DFT results

Compound & Space group & Case & measured & Theory & Result \\
\hline
AgBi2O2I3 & C2221 & - & - & r2SCAN+rVV10 & density ρ 7.39 g/cm3; cohesive energy per atom 3.10 eV per atom; density of states at the Fermi level 0.114 per eV per atom \\
Ni2BaGe2 & I4/mmm, tetragonal & - & - & r2SCAN+rVV10 & density ρ 6.66 g/cm3; energy relative to the most stable decomposition products 30 meV/atom; cohesive energy per atom 4.53 eV per atom; density of states at the Fermi level 0.53 per eV per atom \\
V2Co3RhGa2 & P-4m2 & - & - & PBE & density ρ 8.63 g/cm3; energy relative to the most stable decomposition products 32 meV/atom; cohesive energy per atom 4.93 eV per atom; density of states at the Fermi level 0.48 per eV per atom \\
Mg2PtCuIn2 & F222 & - & - & PBE & density ρ 7.65 g/cm3; energy relative to the most stable decomposition products 24 meV/atom; cohesive energy per atom 3.12 eV per atom; density of states at the Fermi level 0.37 per eV per atom \\
N2S5O5 & P1, triclinic & spin polarization neglected & - & r2SCAN+D4 & density ρ 2.06 g/cm3 \\
V2LiBr2Cl4 & Pnn2, orthorhombic & - & - & r2SCAN & density ρ 3.46 g/cm3; energy relative to the most stable decomposition products 39 meV/atom; cohesive energy per atom 3.67 eV per atom; density of states at the Fermi level 0.35 per eV per atom \\
β-zirconium diantimonide & - & - & - & r2SCAN & density ρ 7.63 g/cm3; energy relative to the most stable decomposition products 7 meV/atom; cohesive energy per atom 4.22 eV per atom; density of states at the Fermi level 0.18 per eV per atom \\
MgTi2O4 & Cmcm & - & MgTi2O4 (spinel, Fd-3m): density = 4.05 g/cm³ (pycnometry) & r2SCAN & density ρ 4.48 g/cm3; energy relative to the most stable decomposition products 48 meV/atom; cohesive energy per atom 6.27 eV per atom; density of states at the Fermi level 0.33 per eV per atom \\
iodine(V) oxide & P2_1/c, monoclinic & - & density = 4.98 g/cm³ (298 K) & r2SCAN & density ρ 5.04 g/cm3; energy relative to the most stable decomposition products -57 meV/atom; cohesive energy per atom 2.61 eV per atom \\
hafnium dioxide & P6_3/mmc, hexagonal & - & HfO2 (monoclinic, P21/c): cohesive energy = 7.81 eV per atom (atomization enthalpy at 298 K, thermochemical cycle); HfO2 (phase not stated): density = 10.108 g/cm³ (X-ray diffraction) & PBE & density ρ 10.92 g/cm3; energy relative to the most stable decomposition products 635 meV/atom; cohesive energy per atom 7.05 eV per atom \\
HfCrRbF7 & Cm, monoclinic & - & - & r2SCAN+U & density ρ 4.97 g/cm3; energy relative to the most stable decomposition products 38 meV/atom \\
Li2TiV3O8 & R-3m & - & - & r2SCAN & density ρ 4.03 g/cm3; energy relative to the most stable decomposition products 9 meV/atom; cohesive energy per atom 5.94 eV per atom \\